Computed values

FeNi3, film with its surfaces parallel to the (111) planes, thickness ≈ 8 Å, Pt substituted for the outermost Ni by PBEsol (remark: doubtful) -> spin polarisation near the Fermi level -49.09 %
bcc iron (Im-3m), (110) surface, slab thickness = 6.0 Å by PBE (remark: doubtful) -> spin polarisation near the Fermi level -48.54 %
cerium(III) oxide (Ce2O3) (P-3m1) by PBEsol -> spin polarisation near the Fermi level 94.34 %, largest spin moment on one atom 0.888 μB
Fe2Ni2B3 (C2/c) by TPSS -> spin polarisation near the Fermi level -34.20 %, largest spin moment on one atom 1.452 μB
MnFe (Pm-3m), (110) surface, slab thickness = 5.9 Å by MS2 -> spin polarisation near the Fermi level -28.02 %, largest spin moment on one atom 3.493 μB
CuPt2Co (Pmmm), (110) surface, slab thickness = 4.3 Å by revPBE (remark: doubtful) -> spin polarisation near the Fermi level -45.16 %
titanium dioxide (TiO2), film with its surfaces parallel to the (110) planes, thickness ≈ 10 Å, Se substituted for the outermost O by PBEsol -> spin polarisation near the Fermi level 25.24 %, largest spin moment on one atom 0.219 μB
MnSb2Se4 (P-1) by optB86b-vdW (remark: not the ground state; doubtful) -> spin polarisation near the Fermi level 28.33 %
B2 iron rhodium (Pm-3m), substitutional Mn on the Fe site, 25% Mn doping by PBE -> spin polarisation near the Fermi level -35.37 %, net spin moment of the cell 17.68 μB, largest spin moment on one atom 3.704 μB
CoMg4O5 (R-3m), substitutional N on the O site (site 1 of 3), 6.67% N doping by PBEsol (remark: doubtful) -> spin polarisation near the Fermi level -39.23 %
RuCo3 (P63/mmc), (0001) surface, slab thickness = 8.0 Å by PBEsol -> spin polarisation near the Fermi level -1.12 %, largest spin moment on one atom 1.575 μB
LiLaVO4 (P4/nmm), (100) surface, 5.7 Å film by r²SCAN (remark: doubtful: differences from other cells or methods may come from unequal k-meshes, smearings or other settings) -> spin polarisation near the Fermi level 99.98 %
CoCuO4 (Cmmm), (100) surface, 6.0 Å film by PBEsol (remark: doubtful) -> spin polarisation near the Fermi level -38.43 %
CoFe4 (I4/mmm) by PBEsol -> spin polarisation near the Fermi level 25.01 %, largest spin moment on one atom 2.621 μB
LaCoO3 (R-3c), neutral Co vacancy, 40-atom cell by PBE (remark: doubtful) -> spin polarisation near the Fermi level -65.14 %, net spin moment of the cell 11.86 μB, largest spin moment on one atom 2.048 μB
L10 FeNi (P4/mmm), (110) surface, slab thickness = 8.7 Å by PBEsol (remark: doubtful) -> spin polarisation near the Fermi level -53.59 %
L10 NiCo, (110) surface, slab thickness = 5.1 Å by PBEsol (remark: doubtful) -> spin polarisation near the Fermi level -77.57 %
chromium(III) telluride (Cr2Te3) (R-3), neutral interstitial Te, 30-site supercell by LDA -> spin polarisation near the Fermi level 7.14 %, largest spin moment on one atom 2.555 μB
AuPd, film with its surfaces parallel to the (11-20) planes, film thickness ~7 Å, {110}-oriented with respect to the parent cubic axes, Ni in place of the outermost Pd by PBE -> spin polarisation near the Fermi level -54.53 %, largest spin moment on one atom 0.846 μB
CoAgIr (Imm2), (100) surface, 6.7 Å film by PBE (remark: doubtful) -> spin polarisation near the Fermi level -52.33 %
iron selenide (FeSe), substitutional As on the Se site in a sheet, 25% As doping by r²SCAN -> spin polarisation near the Fermi level 22.71 %
NbHfS4 (P2/m), substitutional vanadium on the Nb site, 1/4 substitution by PBE+D3(BJ) -> spin polarisation near the Fermi level 15.19 %
cobalt aluminide (CoAl) (P4/mmm), substitutional In on the Al site, (001)-oriented, in-plane biaxial strain of -2%, 1 of 16 sites doped by PBE -> spin polarisation near the Fermi level 6.13 %, net spin moment of the cell 1.514 μB, largest spin moment on one atom 0.115 μB
NiPtK4 (R-3m), (11-20) surface, slab thickness = 8.0 Å by PBEsol (remark: doubtful: the smearing may have much effect on the result) -> spin polarisation near the Fermi level -65.54 %, largest spin moment on one atom 0.364 μB
VMoS3Te (Pm), 2D form, 2L by PBE+D3(BJ) -> spin polarisation near the Fermi level -6.55 %, largest spin moment on one atom 0.412 μB
pyrite iridium oxide, substitutional Cr on the Ir site, 1/8 substitution by r²SCAN -> spin polarisation near the Fermi level 1.36 %
ThCo2Si2 (I4/mmm) by PBEsol (remark: doubtful: the average over energy may be far from the value at the Fermi level itself, and can even change the other way) -> spin polarisation near the Fermi level 17.19 %
half-Heusler NiMnSb (F-43m) by PW91 (remark: doubtful: the average over energy may be far from the value at the Fermi level itself, and can even change the other way) -> spin polarisation near the Fermi level 75.97 %
beta-manganese dioxide, (100) surface, slab thickness = 11.1 Å by PBE (remark: not the ground state; doubtful) -> spin polarisation near the Fermi level 97.71 %
IrCoAl2 (P4/mmm), Ga substituting for Al, 25% Ga by r²SCAN+rVV10 -> spin polarisation near the Fermi level 36.07 %, net spin moment of the cell 0.784 μB, largest spin moment on one atom 0.625 μB
H2CoO2 (P-3m1), sheet, 3 layers by rev-vdW-DF2 -> spin polarisation near the Fermi level -99.83 %, largest spin moment on one atom 2.611 μB
NiAs-type chromium antimonide (P63/mmc), (10-10) surface, slab thickness = 13.9 Å by r²SCAN (remark: doubtful: a reported test of magnetic order or of stability may not show what is said of it) -> spin polarisation near the Fermi level 72.25 %